According to HLE17, YScTa2Ir4Sb4 (Pm) (1 + 1 superlattice) has a conduction-band effective mass of 0.68 m₀.
At the mTASK level, tetragonal Ba4CuAuAs2 (No. 123) (SL with (m, n) = (1, 1)) (remark: doubtful) shows a conduction-band effective mass of 0.20 m₀.
According to N12, triclinic Li2AgAuP4 (No. 1) (SL with (m, n) = (1, 1)) has a conduction-band effective mass of 0.45 m₀.
According to DFT (r2SCAN), trigonal MgYCuAsP (No. 156) (SL with (m, n) = (1, 1)) has a conduction-band effective mass of 0.53 m₀.
At the DFT (r2SCAN) level, monoclinic KInAs (No. 12) (remark: doubtful) shows a conduction-band effective mass of 0.19 m₀.
At the GLLB-SC level, tetragonal Zn4SSe3 (No. 121) shows a conduction-band effective mass of 0.13 m₀.
According to LAK, beta-cristobalite silicon(IV) oxide (No. 122) has a conduction-band effective mass of 0.56 m₀. Experimentally, SiO2 (amorphous) has an electron mass of 0.5 m_e (film, tunnelling effective mass, thermally grown thin oxide, Fowler-Nordheim tunnelling).
At the DFT (r2SCAN) level, orthorhombic BaLiAs (No. 63) shows a conduction-band effective mass of 0.26 m₀.
At the AK13 level, trigonal AlGaN2 (No. 156) (SL with (m, n) = (1, 1)) shows a conduction-band effective mass of 0.29 m₀.
At the DFT (PBEsol) level, monoclinic K2AlRhSeS3 (No. 8) (SL with (m, n) = (2, 2)) shows a conduction-band effective mass of 1.12 m₀.
According to DFT (PBEsol), monoclinic SrAgBiSe3 (No. 11) has a conduction-band effective mass of 0.24 m₀.
According to optPBE-vdW, trigonal Ga4TeSeS2 (No. 156) (SL with (m, n) = (3, 3)) (remark: doubtful: the gap is so narrow that the bands may be inverted) has a conduction-band effective mass of 0.19 m₀.
At the DFT (PBEsol) level, monoclinic Ag2Au2SnGeO4 (No. 5) (SL with (m, n) = (1, 1)) shows a conduction-band effective mass of 0.50 m₀.
According to DFT (PBEsol), CsGdSeS (P2/m) (1 + 1 superlattice) (remark: doubtful) has a conduction-band effective mass of 0.43 m₀.
According to DFT (r2SCAN), tetragonal Na2SrCaSb2 (No. 115) (SL with (m, n) = (4, 4)) (remark: doubtful) has a conduction-band effective mass of 0.63 m₀.
At the MS1 level, monoclinic PNBrCl (No. 8) (SL with (m, n) = (1, 1)) (remark: doubtful) shows a conduction-band effective mass of 2.72 m₀.